HgNi4O5 (R-3m), (01-18) surface by r2SCAN+U -> surface formation energy 0.8 J/m2
(211)-oriented RhMn$_2$O$_6$ surface (P4$_2$/mnm, No. 136) by DFT-r2SCAN -> surface formation energy 1.6 J/m2
(0001)-oriented GaCr$_2$Ti$_2$C$_3$ surface (P6$_3$/mmc, No. 194) by DFT-r2SCAN -> surface formation energy 1.9 J/m2
(310)-oriented ordered Ta$_{0.25}$Nb$_{0.75}$Mn$_2$Sn surface (Pm$\bar{3}$m, No. 221) by DFT-PBEsol -> surface formation energy 2.2 J/m2
(1$\bar{1}$1)-oriented Cu$_7$Ge$_8$Sb$_5$S$_{24}$ surface (P1, No. 1) by r2SCAN+rVV10 (remark: may be polar) -> surface formation energy 0.5 J/m2
cubic BaCl2 (Fm-3m), (111) surface by r2SCAN+rVV10 -> surface formation energy 0.3 J/m2
(10$\bar{1}$7)-oriented ordered SnTe$_{0.5}$S$_{0.5}$ surface (R$\bar{3}$m, No. 166) by r2SCAN+rVV10 -> surface formation energy 0.3 J/m2
(001)-oriented Ga$_4$Mg$_4$AgK$_2$NOF$_{24}$ surface (Pm, No. 6) by DFT-r2SCAN (remark: perhaps lowered by a distortion) -> surface formation energy 0.6 J/m2
(10$\bar{1}$3)-oriented hexagonal GaNiMn surface by DFT-r2SCAN -> surface formation energy 1.6 J/m2
(100)-oriented BiPb$_9$Pd$_{10}$CoZr$_{10}$ surface (Pmm2, No. 25) by DFT-r2SCAN -> surface formation energy 1.4 J/m2
(001)-oriented GaTh$_2$As surface (I4$_1$/amd, No. 141) by r2SCAN+rVV10 -> surface formation energy 1.1 J/m2
(010)-oriented TiPt$_3$K$_2$I$_6$Cl$_6$ surface (C2/m, No. 12) by DFT-r2SCAN -> surface formation energy 0.1 J/m2
(021)-oriented CuCsTe$_3$ surface (C2/c, No. 15) by r2SCAN+rVV10 -> surface formation energy 0.3 J/m2
(011)-oriented Sr$_2$AlGeRu$_2$O$_{10}$ surface (P2/c, No. 13) by DFT-r2SCAN -> surface formation energy 1.1 J/m2
(100)-oriented BiAuLi$_2$ surface (Pnma, No. 62) by r2SCAN+D4 -> surface formation energy 0.5 J/m2
Sm2Cr2Co15 (R-3m), (11-23) surface by DFT-r2SCAN -> surface formation energy 1.9 J/m2
(10$\bar{2}$)-oriented Rb$_3$K$_{11}$Se$_3$P$_4$O$_{16}$ surface (P1, No. 1) by DFT-r2SCAN -> surface formation energy 0.3 J/m2
(11$\bar{1}$)-oriented B$_2$S$_3$ surface (Cm, No. 8) by DFT-r2SCAN (remark: may be polar) -> surface formation energy 0.3 J/m2
(102)-oriented Mn$_7$V$_2$Nb$_3$ surface (P4/mmm, No. 123) by DFT-r2SCAN -> surface formation energy 2.2 J/m2
Al4TiO8 (R-3m), (10-14) surface by DFT-r2SCAN (remark: perhaps lowered by a distortion) -> surface formation energy 0.8 J/m2
BiNiO3 (R3), (0001) surface by DFT-r2SCAN (remark: may be polar) -> surface formation energy 1.0 J/m2
(10$\bar{1}$1)-oriented Mn$_4$TiSc surface (R3m, No. 160) by DFT-r2SCAN -> surface formation energy 2.0 J/m2
(001)-oriented Bi$_3$Ti$_3$Cs surface (Immm, No. 71) by DFT-r2SCAN -> surface formation energy 0.2 J/m2
TiMoCo2Si2 (I-42d), (110) surface, no spin by r2SCAN+rVV10 -> surface formation energy 3.1 J/m2